Computed values

| Formula | Case | Functional | Result |
|---|---|---|---|
| vacancy-compensated Y-doped Hf0.25Zr0.75O2 in the antipolar Pbca structure, 6.25% Y on cation sites, 1.56% V_O on O sites | stress-free, one quasi-random Zr23Hf7Y2O63 cell | r2SCAN+rVV10 | effective coordination number of Y 6.4; mean bond length of Y 2.257 Å; effective coordination number of Zr 6.7; mean bond length of Zr 2.148 Å; effective coordination number of Hf 6.7; mean bond length of Hf 2.130 Å |
| nonpolar orthorhombic Pbcn polymorph of HfO2 at cation fractions of 12.5% Y and 6.25% Mo | stress-free, one quasi-random Hf26Y4Mo2O64 cell | r2SCAN+rVV10 | effective coordination number of Y 5.7; mean bond length of Y 2.221 Å; effective coordination number of Hf 5.7; mean bond length of Hf 2.079 Å; effective coordination number of Mo 5.0; mean bond length of Mo 1.874 Å |
| vacancy-compensated Y-doped HfO2 (monoclinic, P21/c) with 12.5% Y on cation sites and 3.12% vacancies on O sites | clamped to the polar phase's (001) plane at +2% biaxial strain, in its own lowest orientation, one quasi-random Hf28Y4O62 cell | r2SCAN+rVV10 | effective coordination number of Y 6.5; mean bond length of Y 2.270 Å; effective coordination number of Hf 6.5; mean bond length of Hf 2.120 Å; effective coordination number of O 3.4; mean bond length of O 2.133 Å |